{"formula": "monoclinic AlGaO3", "sg": "C2/m", "case": "Mg_Ga, under the most favorable growth conditions for the defect", "xc": "r²SCAN with HSE06 band edges", "remark": "further charges may be stable", "defect formation energy at the valence band maximum (q = 0) [eV]": 2.10, "defect formation energy at the valence band maximum (q = -1) [eV]": 3.66}
{"formula": "Zn2GeSiN4", "sg": "P21", "case": "V_N, 2a site (0.44, 0.87, 0.39), in equilibrium with the host's decomposition products", "xc": "r²SCAN with HSE06 band edges", "remark": "further charges may be stable", "defect formation energy at the valence band maximum (q = +3) [eV]": -0.94, "defect formation energy at the valence band maximum (q = +1) [eV]": -0.41, "defect formation energy at the valence band maximum (q = 0) [eV]": 2.41, "defect formation energy at the valence band maximum (q = -1) [eV]": 5.74, "defect formation energy at the valence band maximum (q = -2) [eV]": 10.45}
{"formula": "CaSrP2", "sg": "P-62m", "case": "C_P, Wyckoff position 4h (1/3, 2/3, 0.31), at the chemical potential limit that most favours the defect", "xc": "r²SCAN+rVV10 with HSE06 band edges", "defect formation energy at the valence band maximum (q = +1) [eV]": 2.65, "defect formation energy at the valence band maximum (q = 0) [eV]": 3.15, "defect formation energy at the valence band maximum (q = -1) [eV]": 4.12}
{"formula": "kyanite-type Al2GeO5", "case": "H_i, under the most favorable growth conditions for the defect", "xc": "r²SCAN with HSE06 band edges", "defect formation energy at the valence band maximum (q = +1) [eV]": -2.13, "defect formation energy at the valence band maximum (q = -1) [eV]": 6.82}